Calculated properties

Q: What does PBE give for cubic perovskite cesium cadmium chloride?
A: The arithmetic mean of the Voigt and Reuss shear moduli is 14.17 GPa, the E<sub>Hill</sub> is 36.78 GPa, the C<sub>11</sub> is 52.35 GPa, the C<sub>12</sub> is 19.20 GPa and the C<sub>44</sub> is 12.77 GPa.

Q: What does SevenNet-0 (machine-learned potential) give for W2Ta2Ge3Si5 in Pm?
A: The arithmetic mean of the Voigt and Reuss shear moduli is 53.32 GPa and the E<sub>Hill</sub> is 144.7 GPa.

Task: estimate the PET-MAD-S 1.6 (machine-learned potential) result for B<sub>8</sub>N<sub>7</sub>P in #6.
Answer: arithmetic mean of the Voigt and Reuss shear moduli 312.2 GPa and E<sub>Hill</sub> 707.7 GPa

Task: estimate the SevenNet-0 (machine-learned potential) result for NaLaZr<sub>2</sub>O<sub>6</sub> in #25.
Answer: arithmetic mean of the Voigt and Reuss shear moduli 49.21 GPa and E<sub>Hill</sub> 130.5 GPa

Task: estimate the SevenNet-0 (machine-learned potential) result for Sn<sub>2</sub>InAl<sub>3</sub>O<sub>8</sub> in #8.
Answer: arithmetic mean of the Voigt and Reuss shear moduli 30.07 GPa, E<sub>Hill</sub> 78.16 GPa, isotropic Poisson ratio (VRH) 0.300, polycrystalline longitudinal elastic wave velocity v<sub>l</sub> 4.679 km s⁻¹, polycrystalline transverse sound velocity 2.503 km s⁻¹ and Debye temperature (elastic) 346.4 K

Task: estimate the PET-OMat-S (machine-learned potential) result for Ag2Y in Fd-3m (on the lattice of Li2Y).
Answer: arithmetic mean of the Voigt and Reuss shear moduli 11.76 GPa, E<sub>Hill</sub> 32.38 GPa, C<sub>11</sub> 58.31 GPa, C<sub>12</sub> 36.54 GPa, C<sub>44</sub> 12.38 GPa and isotropic Poisson ratio (VRH) 0.377

Q: What does Stillinger-Weber (force field) give for Zn<sub>5</sub>S<sub>2</sub>SeTe<sub>2</sub> in #21?
A: The arithmetic mean of the Voigt and Reuss shear moduli is 30.85 GPa, the E<sub>Hill</sub> is 82.19 GPa, the highest Γ-point phonon frequency of the simulation cell is 431.7 cm⁻¹ and the energy relative to the Imm2 ordering is 1.008 meV atom⁻¹.

As measured, ZnO (P63mc) has a Young's modulus of 123.5 GPa (polycrystal, 298 K). As measured, ZnO (wurtzite, P63mc) has a shear modulus of 45 GPa.
Task: estimate the PET-OMat-S (machine-learned potential) result for B1 zinc oxide.
Answer: arithmetic mean of the Voigt and Reuss shear moduli 56.62 GPa, E<sub>Hill</sub> 151.9 GPa, C<sub>11</sub> 250.6 GPa, C<sub>12</sub> 122.2 GPa, C<sub>13</sub> 107.5 GPa and C<sub>33</sub> 265.9 GPa